First-principles data

With HSE06, we obtain for orthorhombic Al$_2$In$_2$PAsSb$_2$ in Fmm2 (+2% uniaxial strain along [100]) a computed E$_{gap}$ of 0.97 eV.
With HSE06, we obtain for hexagonal Zn$_3$Al intermetallic in P6$_3$/mmc a computed E$_{gap}$ of 0.00 eV.
Calculations on La2ZrScGe2 in Immm (at 8 GPa) with BEEF-vdW yield a computed E$_{gap}$ of 0.00 eV.
Calculations on monoclinic Rb$_2$BaThSe$_4$ (rubidium barium thorium selenide) in P2/m with r2SCAN yield a computed E$_{gap}$ of 2.37 eV.